First-principles data

crystal; space group; system; method; result
alpha-AgGaO₂; -; under uniaxial strain of -3% in the [0001] direction; PET-MAD-S 1.6 (machine-learned potential); "strain energy per atom 13.51 meV atom⁻¹; uniaxial stress (+ tensile, − compressive) -12.13 GPa"
Sc3As2; R-3m; -; HISS; calculated VBM–CBM gap 0.00 eV